Ag3ZnIn [P-1] | r²SCAN | volume per atom: 17.7 Å3/atom
C$_8$H$_7$F$_3$O$_6$PbS [P-1, no. 2] | r2SCAN+rVV10 | volume per atom: 11.0 Å3/atom
RbAmI6 [P-1] | r2SCAN+rVV10 | volume per atom: 42.3 Å3/atom
K$_2$UO$_2$Se$_2$ [C2/m, no. 12] | r²SCAN | volume per atom: 24.9 Å3/atom
Ag2AuSnSe4 [I-42m] | r2SCAN+rVV10 | volume per atom: 26.5 Å3/atom
Sr$_2$NiZn$_2$P$_3$ [P6$_3$/mmc, no. 194] | r²SCAN | volume per atom: 20.2 Å3/atom
CrSbI$_6$ [C2, no. 5] | r2SCAN+U+rVV10 | volume per atom: 38.2 Å3/atom
Ti$_2$NbGa$_4$ [I4/mmm, no. 139] | r²SCAN | volume per atom: 15.8 Å3/atom
K$_2$BeMnCl$_6$ [R32, no. 155] | r2SCAN+U+rVV10 | volume per atom: 30.6 Å3/atom
Ca2MnGe2 [C2/m] | r²SCAN | volume per atom: 22.5 Å3/atom
CsLaTe3O8 [P-1] | r²SCAN | volume per atom: 18.5 Å3/atom
Dy$_3$Cu$_4$Sn$_4$ [Immm, no. 71] | r²SCAN | volume per atom: 20.4 Å3/atom
YBe$_3$P$_3$ [R-3, no. 148] | r²SCAN | volume per atom: 16.3 Å3/atom
Pd$_5$InAs [P4/mmm, no. 123] | r²SCAN | volume per atom: 16.2 Å3/atom
Cs$_3$Ca$_2$CdCl$_9$ [P-3m1, no. 164] | r2SCAN+rVV10 | volume per atom: 30.0 Å3/atom
Pd$_4$AgZn$_3$ [Pmmm, no. 47] | r²SCAN | volume per atom: 14.5 Å3/atom